Simulation summary

- amine-functionalized monoclinic HfO2(001) bearing 3.8 bridging NH2 and 3.8 bridging OH groups per square nanometer, reaction N-H* + MoO2Cl2 → N-MoO2Cl* + HCl at a full inhibitor layer of aniline (bound by aniline + NH2* → C6H6N* + NH3; 3.8 per nm²), less one molecule per cell,, 1.06 nm² cell: rev-vdW-DF2//r2SCAN+rVV10 (remark: not checked against measurements; an unconfirmed saddle; the slab has a lower form) E_TS relative to the separated reactants -0.23 eV, surface reaction barrier starting from the adsorbed state 0.91 eV, change in transition-state energy on inhibition, inhibited minus uninhibited, most favourable site on each surface 0.20 eV